DFT results

Rb2Ag2ThS4 in C2/m / DFT-r2SCAN / volume per atom: 26.6 Å^3/atom
ordered In0.8Al0.2P0.4Sb0.6 in R3m / PET-OMAD-S (machine-learned potential) / volume per atom: 29.6 Å^3/atom